Q: What does mBEEF give for the (010) face of Tl₂PdClBr₃ [Amm2] (10.1 Å film)?
A: The ionization potential is 5.8 eV.

Q: What does MS-PBEl give for platinum replacing nickel (PtNi) in Ni₂GaO₄ [I4₁/amd] (1 in 8) (remark: doubtful: it includes the strain energy of another functional's geometry)?
A: The substitution energy is 1.2 eV.

Q: What does HISS give for Rh₂CuAl₈ [C2/m]?
A: The density of states within about 0.4 eV of the Fermi level is 0.230 states/eV per atom.

Q: What does LDA give for the (111) face of Ni₂As [Fm3̄m] (12.5 Å film) (remark: doubtful: it includes the strain energy of another functional's geometry)?
A: The surface energy is 1.0 J/m2.

Q: What does r²SCAN+SOC give for the (101̄0) face of CaPt₂ [P6₃/mmc] (4.6 Å film)?
A: The density of states within about 0.2 eV of the Fermi level is 0.855 states/eV per atom.

Task: estimate the r²SCAN+D3(BJ) result for antimony replacing silicon (SbSi) in orthorhombic SiSe₂ (1 in 16).
Answer: net spin moment of the cell 1 μB and largest spin moment on one atom 0.195 μB

Q: What does PET-OMat-S (machine-learned potential) give for SrCuP [P-6m2] (remark: without LO-TO splitting)?
A: The highest zone-center phonon is 258 cm-1.

Q: What does GGA-PBEsol give for CdZr₃ [Fmmm]?
A: The elastic Debye temperature is 297.4 K.

Q: What does r²SCAN give for lanthanum replacing strontium (LaSr) (9-fold site) in Sr₅Ag₂In [Fmmm] (1 in 20)?
A: The density of states within about 0.4 eV of the Fermi level is 0.787 states/eV per atom.

Q: What does GGA-PBEsol give for Zr₄CO [P2/m]?
A: The density of states within about 0.4 eV of the Fermi level is 0.805 states/eV per atom.

Task: estimate the LDA result for MgIn₆Sn₂ [P3̄m1].
Answer: formation energy 0.0 eV/atom

Task: estimate the GAM result for neutral lithium at an interstitial site (Liᵢ) in In₃Al₂N₃As₂ [Cm] (30-atom cell).
Answer: density of states within about 0.4 eV of the Fermi level 0.113 states/eV per atom